DFT results

compound	case	method	remark	stable charge state q for any EF in the a-InGaZn₄O₇ gap [e]
a-HfO₂/a-InGaZn₄O₇ interface with a nearby oxygen vacancy	a-HfO₂ side, 1.8 Å from interface 2, site with 3 Hf nearest neighbors	HISS	one site in one model; shallow levels aren't counted; the defect moves or rebonds away from this site; a lower structure may be missing	2